{"formula": "In3Ga3N4As2", "sg": "Cm", "xc": "LDA", "electronic density of states near the Fermi level (within about 0.4 eV) [states/eV per atom]": 0.086}
{"formula": "Zr3Sb4", "sg": "I4/mmm", "case": "Si substituting for Sb (next to 4 Sb and 6 Zr), 25% Si", "xc": "vdW-DF2", "electronic density of states near the Fermi level (within about 0.4 eV) [states/eV per atom]": 0.687}
{"formula": "SrCuGe", "sg": "P-6m2", "xc": "r²SCAN", "remark": "doubtful", "electronic density of states near the Fermi level (within about 0.4 eV) [states/eV per atom]": 0.521}
{"formula": "ruthenium tin selenide RuSnSe", "sg": "P2_1/c", "xc": "r2SCAN+SOC", "electronic density of states near the Fermi level (within about 0.4 eV) [states/eV per atom]": 0.700}
{"formula": "Au-Ag-Sn compound Au6AgSn5", "sg": "Pm", "case": "neutral V_Sn center (site 1 of 5), 24-atom cell", "xc": "r²SCAN", "electronic density of states near the Fermi level (within about 0.4 eV) [states/eV per atom]": 0.354}
{"formula": "Hf3ZrN4", "sg": "P-6m2", "case": "neutral Zr vacancy, 32-atom cell", "xc": "BEEF-vdW", "electronic density of states near the Fermi level (within about 0.4 eV) [states/eV per atom]": 0.254}
{"formula": "Ir-Rh compound Ir3Rh", "sg": "P4/mmm", "xc": "MVS", "electronic density of states near the Fermi level (within about 0.4 eV) [states/eV per atom]": 0.963}
{"formula": "nickel silver copper oxide NiAg2CuO4", "sg": "P2/m", "case": "Fe_Ni center, 1 in 4", "xc": "HSE06", "electronic density of states near the Fermi level (within about 0.4 eV) [states/eV per atom]": 0.005, "total spin moment per cell [Bohr magnetons]": 6, "maximum site-projected spin moment [Bohr magnetons]": 1.945}
{"formula": "thulium silver selenide TmAgSe2", "sg": "P2_12_12_1", "xc": "MS-PBEl", "electronic density of states near the Fermi level (within about 0.4 eV) [states/eV per atom]": 0.901, "spin polarization ratio near the Fermi energy [%]": -64.54, "maximum site-projected spin moment [Bohr magnetons]": 1.670}
{"formula": "thorium osmium silicide ThOsSi3", "sg": "I4mm", "xc": "LDA", "electronic density of states near the Fermi level (within about 0.4 eV) [states/eV per atom]": 0.382}
{"formula": "Ir-Pt compound IrPt", "sg": "P4/nmm", "case": "Rh_Ir center, 1 in 16", "xc": "HISS", "electronic density of states near the Fermi level (within about 0.4 eV) [states/eV per atom]": 0.702}
{"formula": "titanium gallium carbide Ti3GaC", "sg": "Pm-3m", "case": "neutral Ga_i center, 40-atom cell", "xc": "GGA-PBEsol", "electronic density of states near the Fermi level (within about 0.4 eV) [states/eV per atom]": 0.735}
{"formula": "Sc-Rh-Sn compound Sc2Rh3Sn2", "sg": "R3m", "case": "Si_Sn center (11-fold site), 1 in 8", "xc": "TM", "electronic density of states near the Fermi level (within about 0.4 eV) [states/eV per atom]": 0.437}
{"formula": "Sr-Pt-Au-In compound SrPtAuIn", "sg": "R3m", "xc": "r2SCAN+SOC", "electronic density of states near the Fermi level (within about 0.4 eV) [states/eV per atom]": 0.390}
{"formula": "La3Ni2N3P2", "sg": "I4/mmm", "xc": "r2SCAN+rVV10", "electronic density of states near the Fermi level (within about 0.4 eV) [states/eV per atom]": 0.288}
{"formula": "Ta2Ru", "sg": "Cmcm", "case": "neutral Ta vacancy (next to 6 Ru and 8 Ta), 36-atom cell", "xc": "r²SCAN", "electronic density of states near the Fermi level (within about 0.4 eV) [states/eV per atom]": 0.590}